Computed values

KNbO3 (space group P4mm) by hybrid DFT (HSE06) => cubic unit-cell parameter at the HSE06 level 3.981 Å, lowest IR-active phonon frequency in HSE06 -245 cm⁻¹, negative if imaginary, largest energy gain from a polar distortion in HSE06 68.7 meV per formula unit, HSE06 spontaneous polarization at the energy minimum 56.8 μC/cm², polar-mode effective charge (HSE06) 11.70 e
CsGeI3 (space group R3m) by DFT (r2SCAN) => theoretical density 4.37 g cm⁻³, E_hull (compound itself excluded from the hull) -19 meV per atom, cohesive energy 2.60 eV/atom
cubic Zn3BeTe4 (space group P-43m), nitrogen incorporated on the tellurium sublattice by DFT (r2SCAN) => ΔE_f of the defect at midgap under optimal growth conditions for its formation 2.79 eV
GaAl3N4 (space group I-42m) by r2SCAN, averaged at 300 K => average hole effective mass 1.31 m0
rock-salt europium sulfide, U: 6.6, valence: 2 by r2SCAN+U => position of the highest occupied 4f level (r2SCAN+U) -0.9 eV, bottom of the unoccupied 4f states (r2SCAN+U) 10.8 eV
cubic Na3LiMo4O12 (space group Im-3m) by DFT (r2SCAN) => ΔH_f -2.2 eV/atom
orthorhombic POCl2F (space group Cmc2_1) by r2SCAN+rVV10 => magnetic moment per atom 0.0 μB/atom
zincite (zinc oxide) by DFT (r2SCAN) => energy of the magnesium compound's zinc blende above its rock salt in r2SCAN 302 meV per formula unit, energy of the host's rock salt above its zinc blende in r2SCAN 188 meV per formula unit